Computed values

ωB97M-V//ωB97X-D3(BJ) run on gas-phase dissociation SiF(OEt)⁺ → SiF⁺ + OEt (remark: not checked against measurements; a structure keeps a stray imaginary mode) finished: dissociation energy at 0 K = 2.74 eV
rev-vdW-DF2 on r2SCAN+rVV10 geometries run on one chromium atom on an unsupported 1T-ZrS2 monolayer with two sulfur vacancies, one on each side, at the closest possible distance (remark: not checked against measurements; the empty opening is metastable) finished: barrier to pass through the sheet from where it lands = 1.05 eV
harmonic transition-state theory on RPBE//rev-vdW-DF2 run on reaction Mo(cyclo[CCHCHCHCH])(Cp)* → Mo(Cp)* + cyclo[CCHCHCHCH]* on Si-terminated tetragonal MoSi2(112) finished: log10 of the forward rate constant in s⁻¹ (200 °C) = 11.5, log10 of the forward rate constant in s⁻¹ (300 °C) = 11.9, log10 of the forward rate constant in s⁻¹ (400 °C) = 12.2, log10 of the backward rate constant in s⁻¹ (300 °C, per site at unit coverages) = 1.8
r2SCAN-D4//ωB97X-D3(BJ) run on the reactant complex of the gas-phase ligand exchange WOF4 + Al(CH3)3 → WO(CH3)F3 + Al(CH3)2F, singlet (remark: not checked against measurements) finished: enthalpy at 298 K relative to the separated reactants = -27.1 kJ/mol
RPBE run on Al3Ni2 (space group P-3m1), substitutional Cu on the Ni site (remark: not checked against measurements) finished: formation energy relative to that of Cu's most stable site (extreme Ni-rich limit, where a native defect costs no energy) = 0.14 eV, formation energy relative to that of Cu's most stable site (extreme Al-rich limit, where a native defect costs no energy) = 0.00 eV, formation energy relative to that of Cu's most stable site (chemical potentials midway between their two extremes) = 0.00 eV
PBE0-D3(BJ)//ωB97X-D3(BJ) run on gaseous GaMe3(AsH3), name: (arsine)trimethylgallium (remark: not checked against measurements) finished: vertical ionization energy = 8.82 eV, adiabatic ionization energy = 7.89 eV
harmonic transition-state theory on optB88-vdW//rev-vdW-DF2 run on surface reaction CO2* → CO* + O* on the Al-terminated γ-TiAl(110) surface (remark: the same calculation in rev-vdW-DF2 missed its lab check on barriers) finished: log10 of the forward rate constant in s⁻¹ (200 °C) = 13.0, log10 of the forward rate constant in s⁻¹ (300 °C) = 13.1, log10 of the forward rate constant in s⁻¹ (400 °C) = 13.1, log10 of the backward rate constant in s⁻¹ (300 °C, per site at unit coverages) = -3.0, log10 of the reaction probability per collision from the gas (300 °C) = 0.0
HSE run on ordered In0.25Al0.75P (space group P-43m), substitutional Ag on the Al site, an ordered alloy finished: highest stable charge = 1 e, lowest stable charge = -2 e
PBE0-D3(BJ)/SMD//B3LYP-D4 run on Ge–H bond cleavage in the germanium cluster model Ge(GeH3)(OH)2-H by OH⁻ in aqueous solution, 3 further explicit waters, etchant at 1 mol/L, associative path (remark: this method missed its lab check; the change with temperature is unreliable; ωB97M-V's barriers for Ge and SiGe are far above those from measured etch rates) finished: log10 of the Eyring rate per bond in s⁻¹ (80 °C, 1 mol/L of etchant) = -2.7
HISS + one-dimensional multiphonon theory with HSE06 coupling run on 4H-SiC (space group P63mc), Cl–vacancy defect pair (Cl_C–V_C), on the quasi-cubic site of C and the quasi-cubic site of C, net spin 0 μB at charge +3 and 1 μB at charge +2, in a metastable form at charge +3 (remark: from an extrapolated curve; other routes probably dominate; such values missed their lab check badly, and real capture can be far faster) finished: direct multiphonon capture cross-section at 300 K (electron capture at charge +3) = 4.2e-23 cm²
r2SCAN+rVV10 run on clean molybdenum (110) surface, inhibitor layer of butanoic acid (bound by nPrCOOH → C4H7O* + O* + ½ H2), 1.54 nm² cell (remark: this method missed its lab check on layers' densities and losses; the first product reacted further) finished: saturation coverage (until sites run out or further molecules gain over 1.9 eV less than the first) = 3.9 molecules per nm²
PBEsol on rescaled r2SCAN geometries run on AlRu (space group Pm-3m), suspended (110)-oriented film, 1.48 nm in thickness,, 7 atomic layers, 300 K, current along [001] (remark: not checked against measurements; functionals differ widely on its moments) finished: ballistic conductance per width = 21.5 G₀/nm, ballistic conductance per cross-sectional area = 1.13 ×10¹⁵ S/m², ratio to the bulk's ballistic conductance per area = 0.882, ratio to the bulk's conductivity (at the same constant relaxation time) = 0.718
BEEF-vdW on rev-vdW-DF2 geometries run on bare Cu(100) substrate, ordered monolayer of the phosphonic acid C12H27O3P (R-PO(OH)2 → RPO3* + H2, R = dodecyl) (remark: not checked against measurements; a small difference, which magnifies errors) finished: reaction energy per added molecule (on going from 3.94 to 4.51 per nm², negative if favourable) = 1.2 eV, reaction energy per added molecule (on going from 4.51 to 5.26 per nm², negative if favourable) = 5.6 eV
PBE0-D3(BJ)/SMD//B3LYP-D4 run on the aqueous cleavage of the Si-O bond of Si(OH)3-OHf(OH)3 (a cluster model of a silicate of Hf) by water (helped by H3PO4), 3 further explicit waters, etchant at 1 mol/L, associative path (remark: this method missed its lab check; in ωB97M-V/SMD it lies below a neighboring minimum, so is no barrier from that side; includes the metal's uptake of water; the metal may hold too few waters; forms with a further bridge, which can be much lower, were left out) finished: Gibbs energy of the third transition state relative to the separated reactants (Si-O breaks, 25 °C) = 11.0 kJ/mol
RPBE//r2SCAN+rVV10 run on Si(100)-(2×1), with one H on each dimer atom, etch step (*Si)2Si(OH)2 + H2O(g) + H2O(g) → (*Si)Si(OH)3 + *SiH + H2O(g) (H2O breaking the Si-Si back bond, with a second H2O as the proton's relay; once the site has reacted with 1 H2O), 1.18 nm² cell (remark: r2SCAN+rVV10 missed its lab check on barriers) finished: activation barrier (from the adsorbed state) = 1.80 eV, transition-state energy (relative to the separated reactants) = 1.38 eV, reverse barrier (from the adsorbed products) = 1.59 eV
r2SCAN ΔSCF on r2SCAN+rVV10 geometries run on adsorbate-free Ru(0001), C atom (in CH3; bonded to 3 H, and to 3 Ru of the surface) of reacted SiMe3(NHSiMe3) (split into C5H16NSi2 (on Ru) and CH3 (on Ru)), coverage 0.99 per nm² (remark: not checked against measurements; other products may be lower) finished: core-level C 1s binding-energy shift (relative to C bonded to 3 H and Si in gaseous SiMe3(NHSiMe3), after adding the adsorbate-free surface's work function) = -0.06 eV, initial-state part of the C 1s shift (relative to C bonded to 3 H and Si in gaseous SiMe3(NHSiMe3), after adding the adsorbate-free surface's work function) = 3.27 eV, final-state (screening) part of the C 1s shift (relative to C bonded to 3 H and Si in gaseous SiMe3(NHSiMe3), after adding the adsorbate-free surface's work function) = -3.33 eV
r2SCAN+rVV10//rev-vdW-DF2 run on H elimination from adsorbed cyclo[CH2CH2CH2CH2CH2] to adsorbed cyclo[CH2CH2CH2CH2CH] plus adsorbed H on the Si-terminated NbSi2(10-12) surface (remark: not checked against measurements) finished: reaction energy (each species adsorbed separately) = -0.56 eV
transition-state theory on ωB97M-V//r2SCAN+rVV10 run on non-crystalline Si3N4 with 4.3 surface NH2 and 4.3 surface NH per square nanometer, reaction Ru(tmm)(CO)3 → Ru(tmm)(CO)2* + CO (Ru(tmm)(CO)3 = tricarbonyl(trimethylenemethane)ruthenium) at a full inhibitor layer of HCOOH (bound by HCOOH + NH2* → CHO2* + NH3; 4.3 per nm²), 1.16 nm² cell, gas at 10 Pa (remark: not checked against measurements; an unconfirmed saddle; its edge-sharing tetrahedra may be unusually reactive; one patch of a glass that a learned potential made; the slab has a lower form; with estimated vibrations) finished: log10 of the net rate per site in s⁻¹, ignoring competing reactions (150 °C) = -12.5, log10 of the net rate per site in s⁻¹, ignoring competing reactions (250 °C) = -10.2, log10 of the net rate per site in s⁻¹, ignoring competing reactions (350 °C) = -8.6
RPBE//rev-vdW-DF2 run on reaction Ti(C6H6)2(g) + 3/2 [Al(N(CH3)2)3]2(g) → Al3Ti(s) + 2 C6H6(g) + 9 CH3NCH2(g) + 9/2 H2(g) (remark: this method missed its lab check, putting depositions too far uphill) finished: electronic reaction energy = 9.77 eV, reaction free energy with each gas at 1 bar (200 °C) = -1.50 eV, reaction free energy with each gas at 1 bar (300 °C) = -3.50 eV, reaction free energy with each gas at 1 bar (400 °C) = -5.50 eV
HSE06 ΔSCF run on m-phase HfO2(001) on an amorphous SiO2 layer, O atom (bonded to 1 H at 0.98 Å and 3 Hf at 2.13 to 2.55 Å; bonded to the added H; 3.1 Å into the monoclinic HfO2 from the interface) at an O vacancy with added 2 H (charge +4; 1.6 Å into the monoclinic HfO2 from the interface) in a stack (remark: atoms' shifts narrowly missed their lab check; one small model of the interface; the passivant doesn't stay bonded at the defect) finished: core-level O 1s binding-energy shift (relative to the mean line inside the monoclinic HfO2 without the defect) = 3.58 eV
GGA-PBEsol run on Al segregant at the N-terminated Ir(111)/TiN(111) coincidence interface, one solute atom per 1.02 nm², matched at 16:13 surface cells, rotated by 13.9°, TiN strained by 0.8% and 0.8% (remark: the same calculation in r2SCAN missed its lab check; an idealized interface, with no sites tried inside the TiN) finished: Rice-Wang change in the work of separation per solute atom (negative if embrittling) (solute on the TiN fracture surface) = 0.13 eV
r2SCAN+rVV10//rev-vdW-DF2 run on CO2 adsorbed on the (110) facet of Al3Ta with Al as the terminating layer (remark: the same calculation in rev-vdW-DF2 missed its lab check) finished: adsorption energy (negative if bound) = -1.03 eV, formation energy (against H2O(g), CH4(g) and H2(g)) = 1.30 eV
r2SCAN+rVV10 run on adsorbed Si2Cl6 on clean InP(110), coverage 0.68 per nm², intact (remark: at best metastable, as a reacted form is lower in r2SCAN+rVV10) finished: deformation energy of the surface = 0.61 eV, deformation energy of the adsorbate = 2.57 eV, interaction energy of the deformed adsorbate and surface = -4.32 eV, nonlocal dispersion term of the adsorption energy = -0.63 eV
ωB97M-V//ωB97X-D3(BJ) run on gaseous SnH, name: tin monohydride (remark: not checked against measurements) finished: vertical ionization energy = 7.27 eV, adiabatic ionization energy = 7.27 eV, vertical electron affinity = 1.06 eV, adiabatic electron affinity = 1.08 eV, anion vertical detachment energy = 1.08 eV
HSE06 on r2SCAN+rVV10 geometries run on tetragonal (P42/nmc) Hf0.5Zr0.5O2 with La on 12.5% of the cation sites and compensating vacancies on 3.12% of the O sites, clamped to the polar phase's (111) plane at +2% biaxial strain, in its own lowest orientation, one quasi-random Hf14Zr14La4O62 cell (remark: not checked against measurements; the tetragonal cell is distorted, and is tetragonal only on average) finished: theoretical band gap (counting any defect levels) = 5.51 eV
RPBE on r2SCAN+rVV10 geometries run on FE KNbO3 (tetragonal, P4mm, (001) orientation) between the Ru-terminated faces of two RuAl(001) electrodes shorted together, 17 cation planes thick, ending in KO, CsCl-type RuAl strained to fit the film, abrupt single-domain model (remark: the same calculation in r2SCAN+rVV10 missed its lab check; the electrode is strained by up to 5.8%; sensitive to the k-mesh; carriers spilled into the film in r2SCAN+rVV10, so barriers and fields reflect a pinned band edge, not the interface; includes any change in the interface's bonding) finished: change in the electron barrier on polarization switching (pointing away from the electrode minus toward it) = 0.40 eV
r2SCAN+rVV10//rev-vdW-DF2 run on the reaction NiCl2* + H* → NiCl* + HCl* on Al/Ni-terminated NiAl(110) (remark: this method puts whole depositions too far uphill) finished: reaction energy (each species adsorbed separately) = 1.51 eV
rev-vdW-DF2 run on an adatom of C on free-standing monolayer 2H-MoTe2 (remark: the same atoms are lower as another defect; not checked against measurements) finished: binding energy of the free neutral atom to the sheet (positive if bound) = 3.06 eV
ωB97M-V//ωB97X-D3(BJ) run on gas-phase dissociation HfCpF3⁻ → HfF3⁻ + Cp (remark: not checked against measurements; the ion is at best metastable; a dipole-bound anion wouldn't show in this basis) finished: dissociation energy at 0 K = 3.04 eV
GGA-PBEsol run on yttrium and tantalum co-doped Hf0.5Zr0.5O2, monoclinic P21/c polymorph, 12.5% and 12.5% of cation sites respectively, stress-free, one quasi-random Hf12Zr12Y4Ta4O64 cell (remark: not checked against measurements) finished: energy relative to the polar Pca21 phase = -40.2 meV per formula unit
rev-vdW-DF2 run on the reaction RhO(CH2CHCH2)* → Rh(CH2CHCH2)* + O* on Rh(211) (remark: this method puts whole depositions too far uphill) finished: reaction energy (each species adsorbed separately) = -0.12 eV
PBEsol ΔSCF on r2SCAN+rVV10 geometries run on α-cristobalite SiO2(101) slab with single (Q3) silanols at a coverage of 4.9 nm⁻², C atom (in C4H13MoN2; bonded to 3 H and N; 2.5 Å above the adsorbate-free surface's top heavy atom; one of 2 alike) of the adsorbed product of the step O-Mo(NMe2)3* → O-MoH(NMe2)2* + MeN=CH2 (earlier: Mo(NMe2)4 binds at O-H and loses NMe2 as HNMe2), coverage 0.61 per nm² (remark: not checked against measurements; not fully relaxed in its magnetic state; the product may have lower forms) finished: core-level C 1s binding-energy shift (relative to C bonded to 3 H and N in gaseous Mo(NMe2)4) = 0.95 eV